Calculated properties

Task: estimate the HSE06 hybrid DFT result for a substitutional sodium dopant in diamond (C) (charge 0, spin 3/2, about Td symmetry, nucleus: C with 4 C at 1.54 to 1.55 Å, 2.54 Å from the atom with the most spin, mean of 12 alike).
Answer: isotropic ¹³C hyperfine coupling a 3.64 MHz, axial ¹³C hyperfine coupling b (A∥ = a + 2b) -0.44 MHz, net spin on the atom (in its Voronoi cell) 0.014 electrons, net s spin on the atom (in its PAW sphere) 0.002 electrons and net p spin on the atom (in its PAW sphere) 0.010 electrons

Q: What does r2SCAN on HSE06 geometries give for B on Si's site next to Be on Si's site in 4H-SiC in P63mc (4H polytype, charge 0, spin 1/2, on the hexagonal site of Si and the hexagonal site of Si, about C1 symmetry, nucleus: C with 4 Si at 1.89 to 1.93 Å, 3.06 Å from the atom with the most spin) (remark: the cell is far too small for this state; in a test radical the isotropic part was over 25% off the all-electron value)?
A: The isotropic ¹³C hyperfine coupling a is 4.82 MHz and the axial ¹³C hyperfine coupling b (A∥ = a + 2b) is 3.12 MHz.